Crystal, System, Theory, Remark, Result
the reaction CH3C(CH2)(CH3)N* → CH3C(CH)(CH3)N* + H* on Si-terminated hexagonal MoSi2(10-11), -, harmonic transition-state theory on rev-vdW-DF2, this method missed its lab check on barriers, "log10 of the forward rate constant in s⁻¹ at 200 °C 3.4; log10 of the forward rate constant in s⁻¹ at 300 °C 5.1; log10 of the forward rate constant in s⁻¹ at 400 °C 6.3; log10 of the site-normalized backward rate constant in s⁻¹ at unit coverages, 300 °C 2.1"
the reaction Ru(acac)2(CO)2* + H* → Ru(acac)(CO)2* + Hacac* on Ru(10-15), "Hacac: acetylacetone (enol), acac: acetylacetonate", harmonic transition-state theory on rev-vdW-DF2, "this method missed its lab check on barriers; a lower path, on which other bonds change too, may exist; only an estimate, as no saddle converged", "log10 of the forward rate coefficient in s⁻¹ per surface site at 200 °C, for unit coverages of the reactants 9.7; log10 of the forward rate coefficient in s⁻¹ per surface site at 300 °C, for unit coverages of the reactants 10.6; log10 of the forward rate coefficient in s⁻¹ per surface site at 400 °C, for unit coverages of the reactants 11.1; log10 of the site-normalized backward rate constant in s⁻¹ at unit coverages, 300 °C -9.4"
the reaction CH3CH2CH* → CH3CH2C* + H* on Si-terminated PtSi(011) (axes b < a < c), -, harmonic transition-state theory on rev-vdW-DF2, this method missed its lab check on barriers, log10 of the forward rate constant in s⁻¹ at 200 °C -2.1; log10 of the forward rate constant in s⁻¹ at 300 °C 0.6; log10 of the forward rate constant in s⁻¹ at 400 °C 2.5
cyclo[CCHCHCHCHCH]* -> cyclo[CCCHCHCHCH]* + H* on Si-terminated Mo3Si(110), -, harmonic transition-state theory on rev-vdW-DF2, this method missed its lab check on barriers, "log10 of the forward rate constant in s⁻¹ at 200 °C 6.4; log10 of the forward rate constant in s⁻¹ at 300 °C 7.7; log10 of the forward rate constant in s⁻¹ at 400 °C 8.5; log10 of the site-normalized backward rate constant in s⁻¹ at unit coverages, 300 °C 9.9"
reaction Ir(cyclo[C(CHCH3)CHCHCHCH])* → Ir* + cyclo[C(CHCH3)CHCHCHCH]* on Ir(111) precovered with 5.8 O per nm², periodic surface cell of 1.03 square nanometres, harmonic transition-state theory on rev-vdW-DF2, "this method missed its lab check on clean surfaces' barriers; the path may rise further; only an estimate, as no saddle converged", "log10 of the forward rate constant in s⁻¹ at 200 °C -6.4; log10 of the forward rate constant in s⁻¹ at 300 °C -3.5; log10 of the forward rate constant in s⁻¹ at 400 °C -1.5; log10 of the site-normalized backward rate constant in s⁻¹ at unit coverages, 300 °C -4.0"
the reaction HCOOH* → CHOH* + O* on Mo(110) precovered with 10.7 F per nm², 1.12 nm² cell, harmonic transition-state theory on RPBE//rev-vdW-DF2, "the layer rearranges into a higher form than its reference, and a lower one may exist; the layer has a lower arrangement that the search missed; the barrier may be far too high, as the top wasn't joined to the reactant; no saddle, as the path falls straight to the products", "log10 of the forward rate constant in s⁻¹ at 200 °C 8.2; log10 of the forward rate constant in s⁻¹ at 300 °C 9.0; log10 of the forward rate constant in s⁻¹ at 400 °C 9.6; log10 of the site-normalized backward rate constant in s⁻¹ at unit coverages, 300 °C -0.3"
"fragmentation of surface-bound CH3CH into CH3 and CH adsorbates on NiSi(010) (Ni and Si in the terminating layer, unit cell edges b < a < c)", -, harmonic transition-state theory on optB88-vdW//rev-vdW-DF2, the same calculation in rev-vdW-DF2 missed its lab check on barriers; the surface itself rearranges, "log10 of the forward rate constant in s⁻¹ at 200 °C -4.7; log10 of the forward rate constant in s⁻¹ at 300 °C -1.6; log10 of the forward rate constant in s⁻¹ at 400 °C 0.6; log10 of the site-normalized backward rate constant in s⁻¹ at unit coverages, 300 °C -3.4"
Ru(OH)* ⟶ Ru* + OH* dissociation on the Al-terminated (100) facet of RuAl, -, harmonic transition-state theory on r2SCAN+rVV10//rev-vdW-DF2, the same calculation in rev-vdW-DF2 missed its lab check on barriers, "log10 of the forward rate constant in s⁻¹ at 200 °C 9.0; log10 of the forward rate constant in s⁻¹ at 300 °C 9.5; log10 of the forward rate constant in s⁻¹ at 400 °C 9.8; log10 of the site-normalized backward rate constant in s⁻¹ at unit coverages, 300 °C 7.1"
formation of cyclo[CCCCHCHCH]* and H* from cyclo[CCCHCHCHCH]* on the Rh(211) facet, -, harmonic transition-state theory on rev-vdW-DF2, this method missed its lab check on barriers, "log10 of the forward rate constant in s⁻¹ at 200 °C 4.9; log10 of the forward rate constant in s⁻¹ at 300 °C 6.3; log10 of the forward rate constant in s⁻¹ at 400 °C 7.4; log10 of the site-normalized backward rate constant in s⁻¹ at unit coverages, 300 °C 7.1"
elementary reaction Ta(NH)I* + H* → Ta(NH)* + HI* on ε-TaN(10-11) with N termination, -, harmonic transition-state theory on r2SCAN+rVV10//rev-vdW-DF2, "the same calculation in rev-vdW-DF2 missed its lab check on barriers; only an estimate, as no saddle converged", "log10 of the forward rate coefficient in s⁻¹ per surface site at 200 °C, for unit coverages of the reactants -16.0; log10 of the forward rate coefficient in s⁻¹ per surface site at 300 °C, for unit coverages of the reactants -10.7; log10 of the forward rate coefficient in s⁻¹ per surface site at 400 °C, for unit coverages of the reactants -7.0"
the reaction SiHN(CH3)2* → SiN(CH3)2* + H* on Si-terminated C54-TiSi2(111), -, harmonic transition-state theory on optB88-vdW//rev-vdW-DF2, the same calculation in rev-vdW-DF2 missed its lab check on barriers, "log10 of the forward rate constant in s⁻¹ at 200 °C 7.3; log10 of the forward rate constant in s⁻¹ at 300 °C 8.3; log10 of the forward rate constant in s⁻¹ at 400 °C 9.0; log10 of the site-normalized backward rate constant in s⁻¹ at unit coverages, 300 °C 9.8"
the reaction Al(CH3)3Cl* + TiCpCl2* → Ti(CH3)CpCl2* + Al(CH3)2Cl* on Al-terminated γ-TiAl(110), -, harmonic transition-state theory on rev-vdW-DF2, "this method missed its lab check on barriers; a lower minimum lies just before the saddle; only an estimate, as no saddle converged", "log10 of the forward rate coefficient in s⁻¹ per surface site at 200 °C, for unit coverages of the reactants -1.6; log10 of the forward rate coefficient in s⁻¹ per surface site at 300 °C, for unit coverages of the reactants 1.2; log10 of the forward rate coefficient in s⁻¹ per surface site at 400 °C, for unit coverages of the reactants 3.2"
the reaction SiClI* → SiI* + Cl* on Co/Si-terminated CoSi(100), -, harmonic transition-state theory on rev-vdW-DF2, this method missed its lab check on barriers, "log10 of the forward rate constant in s⁻¹ at 200 °C 9.7; log10 of the forward rate constant in s⁻¹ at 300 °C 10.2; log10 of the forward rate constant in s⁻¹ at 400 °C 10.5; log10 of the site-normalized backward rate constant in s⁻¹ at unit coverages, 300 °C 9.6"
the reaction SiFN(CH3)2* → N(CH3)2* + SiF* on Si-terminated MnP-type RhSi(011) (axes b < a < c), -, harmonic transition-state theory on rev-vdW-DF2, this method missed its lab check on barriers, log10 of the forward rate constant in s⁻¹ at 200 °C 7.0; log10 of the forward rate constant in s⁻¹ at 300 °C 8.2; log10 of the forward rate constant in s⁻¹ at 400 °C 9.0
scission of CH2CHCH2NC* into CH2CHCHNC* and H* on the (100) face of the δ phase of Ni2Si terminated by Ni (axes b < a < c), -, harmonic transition-state theory on optB88-vdW//rev-vdW-DF2, the same calculation in rev-vdW-DF2 missed its lab check on barriers, "log10 of the forward rate constant in s⁻¹ at 200 °C 3.9; log10 of the forward rate constant in s⁻¹ at 300 °C 5.4; log10 of the forward rate constant in s⁻¹ at 400 °C 6.6; log10 of the site-normalized backward rate constant in s⁻¹ at unit coverages, 300 °C 7.6"
the reaction MoCpN* → MoN* + (Cp)* on Mo/N-terminated β-Mo2N(001), -, harmonic transition-state theory on r2SCAN+rVV10//rev-vdW-DF2, the same calculation in rev-vdW-DF2 missed its lab check on barriers; DFT didn't follow the whole path, "log10 of the forward rate constant in s⁻¹ at 200 °C 2.3; log10 of the forward rate constant in s⁻¹ at 300 °C 4.1; log10 of the forward rate constant in s⁻¹ at 400 °C 5.3; log10 of the site-normalized backward rate constant in s⁻¹ at unit coverages, 300 °C 10.5"
elementary step CH2NH* + * → CH2* + NH* on Si-terminated CoSi2(111), -, harmonic transition-state theory on rev-vdW-DF2, "this method missed its lab check on barriers; the barrier may be too low, as DFT didn't follow the whole path", "log10 of the forward rate constant in s⁻¹ at 200 °C 2.4; log10 of the forward rate constant in s⁻¹ at 300 °C 4.4; log10 of the forward rate constant in s⁻¹ at 400 °C 5.7; log10 of the site-normalized backward rate constant in s⁻¹ at unit coverages, 300 °C 6.0; log10 of the probability of reaction per surface impingement from the gas at 300 °C -0.3"
reaction IrCp(CO)* → Ir(CO)* + (Cp)* on Si-terminated IrSi(011) (axes b < a < c), -, harmonic transition-state theory on rev-vdW-DF2, this method missed its lab check on barriers, "log10 of the forward rate constant in s⁻¹ at 200 °C 9.6; log10 of the forward rate constant in s⁻¹ at 300 °C 10.2; log10 of the forward rate constant in s⁻¹ at 400 °C 10.6; log10 of the site-normalized backward rate constant in s⁻¹ at unit coverages, 300 °C 8.4"
formation of cyclo[CH2CH2CH2CHCH]* and H* from cyclo[CH2CH2CH2CH2CH]* on the Ni(111) facet, -, harmonic transition-state theory on r2SCAN+rVV10//rev-vdW-DF2, the same calculation in rev-vdW-DF2 missed its lab check on barriers, "log10 of the forward rate constant in s⁻¹ at 200 °C 12.2; log10 of the forward rate constant in s⁻¹ at 300 °C 12.4; log10 of the forward rate constant in s⁻¹ at 400 °C 12.5; log10 of the site-normalized backward rate constant in s⁻¹ at unit coverages, 300 °C 7.4"
the reaction Al(N(CH3)2)3* → Al(N(CH3)2)2* + N(CH3)2* on Al-terminated θ-CuAl2(001), -, harmonic transition-state theory on r2SCAN+rVV10//rev-vdW-DF2, the same calculation in rev-vdW-DF2 missed its lab check on barriers, "log10 of the forward rate constant in s⁻¹ at 200 °C 2.0; log10 of the forward rate constant in s⁻¹ at 300 °C 4.0; log10 of the forward rate constant in s⁻¹ at 400 °C 5.4; log10 of the site-normalized backward rate constant in s⁻¹ at unit coverages, 300 °C 4.6; log10 of the probability of reaction per surface impingement from the gas at 300 °C 0.0"
the reaction Al(acac)Cl* → AlCl* + acac* on Al/Rh-terminated RhAl(110), acac: acetylacetonate, harmonic transition-state theory on optB88-vdW//rev-vdW-DF2, the same calculation in rev-vdW-DF2 missed its lab check on barriers; no saddle was found on the path, "log10 of the forward rate constant in s⁻¹ at 200 °C 4.1; log10 of the forward rate constant in s⁻¹ at 300 °C 6.0; log10 of the forward rate constant in s⁻¹ at 400 °C 7.3; log10 of the site-normalized backward rate constant in s⁻¹ at unit coverages, 300 °C 13.1"
the reaction W(OH)Cl4* → WOCl4* + H* on W(110), -, harmonic transition-state theory on r2SCAN+rVV10//rev-vdW-DF2, the same calculation in rev-vdW-DF2 missed its lab check on barriers, "log10 of the forward rate constant in s⁻¹ at 200 °C 6.5; log10 of the forward rate constant in s⁻¹ at 300 °C 7.7; log10 of the forward rate constant in s⁻¹ at 400 °C 8.6; log10 of the site-normalized backward rate constant in s⁻¹ at unit coverages, 300 °C -1.2"
"loss of one H atom from adsorbed CH2NH to the surface, forming CH2N* and H*, on Si-terminated NiSi2(111)", -, harmonic transition-state theory on rev-vdW-DF2, this method missed its lab check on barriers, "log10 of the forward rate constant in s⁻¹ at 200 °C 2.8; log10 of the forward rate constant in s⁻¹ at 300 °C 4.6; log10 of the forward rate constant in s⁻¹ at 400 °C 5.8; log10 of the site-normalized backward rate constant in s⁻¹ at unit coverages, 300 °C 5.2; log10 of the probability of reaction per surface impingement from the gas at 300 °C -1.0"
CH3C(O)CHC(CH2)O(ads) → CH3CCHC(CH2)O(ads) + O(ads) on CoAl(110) with mixed Al/Co termination, -, harmonic transition-state theory on r2SCAN+rVV10//rev-vdW-DF2, the same calculation in rev-vdW-DF2 missed its lab check on barriers; the program warned about an electronic state; the slab's lower magnetic state isn't used, "log10 of the forward rate constant in s⁻¹ at 200 °C 5.4; log10 of the forward rate constant in s⁻¹ at 300 °C 6.8; log10 of the forward rate constant in s⁻¹ at 400 °C 7.7; log10 of the site-normalized backward rate constant in s⁻¹ at unit coverages, 300 °C 2.0"
reaction Ni(Cp)* → Ni(cyclo[CCHCHCHCH])* + H* on Al/Ni-terminated NiAl(110) precovered with 1.8 Ni(Cp) per nm², periodic surface cell of 1.64 square nanometres, harmonic transition-state theory on rev-vdW-DF2, this method missed its lab check on clean surfaces' barriers, "log10 of the forward rate constant in s⁻¹ at 200 °C -4.5; log10 of the forward rate constant in s⁻¹ at 300 °C -1.5; log10 of the forward rate constant in s⁻¹ at 400 °C 0.7; log10 of the site-normalized backward rate constant in s⁻¹ at unit coverages, 300 °C 5.1"